First-principles data

| Crystal | Symmetry | Case | Method | Magnetic moment of Au [μB] |
|---|---|---|---|---|
| Ni | Fm-3m | Au impurity on the (111) surface, unreconstructed, with the A step (close-packed, with a square microfacet), on the vicinal (557) surface with terraces 12.0 Å wide, one Au per 7.3 Å of step, with Au in place of a step-edge Ni atom | RPBE on rescaled PBEsol geometries | 0.0 |